gallium monoarsenide, pair made of a Mg-for-Ga substitution and Li at an interstitial site, charge 0 by r2SCAN -> ⟨q$_{Bader}$⟩ over 2 As atoms at 2.1 Å from the defect centre -1.08 e, ⟨q$_{Bader}$⟩ over 4 Ga atoms at 3.3 Å from the defect centre 0.63 e, ⟨q$_{Bader}$⟩ over 2 As atoms at 3.5 Å from the defect centre -0.95 e, ⟨q$_{Bader}$⟩ over 2 As atoms at 3.6 Å from the defect centre -0.81 e, Bader partial charge q on one gallium atom lying 4.4 Å from the defect center 0.63 e, ⟨q$_{Bader}$⟩ over 3 Ga atoms at 5.1 Å from the defect centre 0.67 e
CuAu-I ordered InGaAs2 (P-4m2), Zn on Ga's site next to interstitial H, In and Ga in alternate (001) planes (the real alloy is mostly random), charge 0 by r2SCAN -> Bader partial charge q on one arsenic atom lying 2.5 Å from the defect center -0.27 e, ⟨q$_{Bader}$⟩ over 2 As atoms at 2.6 Å from the defect centre -0.71 e, Bader partial charge q on one arsenic atom lying 2.9 Å from the defect center -0.71 e, Bader partial charge q on one gallium atom lying 3.9 Å from the defect center 0.68 e, ⟨q$_{Bader}$⟩ over 2 In atoms at 4.0 Å from the defect centre 0.70 e, ⟨q$_{Bader}$⟩ over 2 In atoms at 4.3 Å from the defect centre 0.71 e